First-principles data

* monoclinic Cu4VNb in #12: RPA@r2SCAN energy relative to the composition-weighted average of NbCu2 and VCu2 in their Immm forms -6.033 meV/atom